DFT-HSE06 gives the (100) facet of barium indium gallium germanide (BaInGa2Ge) (space group No. 5) (9.7 Å film) a calculated band-gap energy of 0.00 eV.

r²SCAN+rVV10+SOC gives a sheet of PtVMoSe6 (space group Cm) (2 layers) a calculated band-gap energy of 0.00 eV.

MS-PBEl gives La2ScTe2S2 (space group No. 139) a calculated band-gap energy of 0.00 eV.

mTASK predicts that Mg2Cd2S2TeSe (space group Pm) has a calculated band-gap energy of 3.04 eV.

DFT-r2SCAN predicts that the (110) surface of Ta3Cr (space group P4/mmm) (8.9 Å film) has a calculated band-gap energy of 0.00 eV.

r²SCAN+rVV10 predicts that intermetallic ScNiAl4 (110) (space group No. 11) (11.4 Å film) has a calculated band-gap energy of 0.00 eV.

When HGaO2 (α, Pnma) is measured, the optical gap is 5.27 eV (direct allowed transition, sol-gel dip-coated film on quartz, UV-VIS absorption). HSE12 predicts that alpha-HGaO2 (space group No. 62) has a calculated band-gap energy of 6.02 eV.

DFT-HSE06 gives intermetallic ScAu2Zn2Ga (11-20) (space group No. 164) (8.9 Å film) a calculated band-gap energy of 0.00 eV.